Computed values

Co substituting for Ir at the Σ3 (112)[1-10] symmetric tilt grain boundary in IrAl with the CsCl structure, 0.88 nm² per solute atom | r²SCAN (remark: not checked against measurements) | E_seg,min (from a substitutional site in bulk IrAl, negative if bound) -0.06 eV
S substituting for Al at the coincidence interface of IrAl(110) with Ta-terminated WC-type TaN(0001), substituting for Al 1.2 Å from the interface plane, one solute atom per 1.14 nm², matched at 9:16 surface cells, rotated by 5.9°, TaN strained by -0.4% and -4.2% | r²SCAN (remark: not checked against measurements; an idealized interface, with no sites tried inside the TaN) | impurity segregation energy with respect to a substitutional lattice site in bulk IrAl (negative if bound) -2.26 eV
P substituting for Al at the metastable form of the coincidence interface of IrAl(110) with O-terminated α-quartz SiO2(0001), solute replacing Al, d = 1.5 Å from the interface plane, solute density 1/1.27 nm⁻², coincidence cell 10:6, twist 0°, ε(SiO2) = 1.4%, -0.6% | r²SCAN (remark: not checked against measurements; an idealized interface, with no sites tried inside the SiO2; the partner has distorted; the clean interface may be only metastable; the host has moments that may be an artifact) | impurity segregation energy with respect to a substitutional lattice site in bulk IrAl (negative if bound) -2.82 eV